DFT results

According to DFT-PBE, TiNb5Cr2C4 [Pm] has a DOS near E_F (about ±0.4 eV) of 0.605 states/eV per atom. At the DFT-r2SCAN level, Ti2TaNi3Ge3 [Amm2] shows a DOS near E_F (about ±0.4 eV) of 0.579 states/eV per atom. At the DFT-PBE level, LiYGa4 [P-6m2] shows a DOS near E_F (about ±0.4 eV) of 0.137 states/eV per atom. According to DFT-PBEsol, NbRu2Ir [P4/mmm] has a DOS near E_F (about ±0.4 eV) of 0.880 states/eV per atom. At the DFT-PBE level, Zr6P2O [C2/m] shows a DOS near E_F (about ±0.4 eV) of 0.605 states/eV per atom. According to DFT-PBEsol, a Mo dopant on a Ta site (Mo_Ta) (site 2 of 2) in ZrTa4C5 [C2/m] (site fraction 1/12) has a DOS near E_F (about ±0.4 eV) of 0.295 states/eV per atom. At the DFT-r2SCAN level, Bi substituting for V in rutile VO2 [P42/mnm] (1 in 8) shows a DOS near E_F (about ±0.4 eV) of 0.359 states/eV per atom, an electron spin polarization in an energy window around E_F of 93.46 %, a total spin magnetic moment of the cell of 6.001 Bohr magnetons and a maximum local spin moment of 1.142 Bohr magnetons. According to MS2, barium iron tantalate [P4/mmm] (remark: not the ground state) has a DOS near E_F (about ±0.4 eV) of 0.155 states/eV per atom, an electron spin polarization in an energy window around E_F of -59.74 % and a maximum local spin moment of 3.825 Bohr magnetons. According to DFT-PBEsol, a neutral Si vacancy (V_Si) (next to 4 Sn) in SnGeSi [P3m1] (24-atom simulation cell) has a DOS near E_F (about ±0.4 eV) of 0.210 states/eV per atom. At the revTPSS level, a neutral Zr vacancy (V_Zr) in HfZrTiN3 [P3m1] (24-atom simulation cell) shows a DOS near E_F (about ±0.4 eV) of 0.311 states/eV per atom. According to DFT-PBE, neutral antisite W on the Ti sublattice (W_Ti) (next to 3 Ti, 12 W and 1 Zr) in HfZrTi2W8 [P3m1] (36-atom simulation cell) has a DOS near E_F (about ±0.4 eV) of 0.592 states/eV per atom. According to DFT-PBE, TiCoSi [P31m] has a DOS near E_F (about ±0.4 eV) of 0.743 states/eV per atom. At the DFT (LDA) level, a neutral N vacancy (V_N) in Ga2NP [P3m1] (36-atom simulation cell) shows a DOS near E_F (about ±0.4 eV) of 0.153 states/eV per atom. At the DFT-PBE level, La2Al2I [P63/mmc] shows a DOS near E_F (about ±0.4 eV) of 0.459 states/eV per atom. According to DFT-PBEsol, MoB2 [P63/mmc] (remark: doubtful) has a DOS near E_F (about ±0.4 eV) of 0.286 states/eV per atom. At the WC level, a neutral Hf vacancy (6-fold site) in Hf2Zr2CN2 [R3m] (28-atom cell) shows a DOS near E_F (about ±0.4 eV) of 0.458 states/eV per atom.